DFT results

Calculations on interstitial hydrogen in tetragonal Sr2ZnMoO6 with r²SCAN with HSE06 band edges (remark: further charges may be stable) yield a number of singly occupied orbitals in the +1 charge state of 0.00 and a number of singly occupied orbitals in the 0 charge state of 1. With DFT-r2SCAN, we obtain for K3HSe2O8 (001) (C2/c) (terminated by half a plane of K, with K and 2 O beneath) an outward displacement of the outermost K atoms relative to the slab centre of -0.21 angstrom.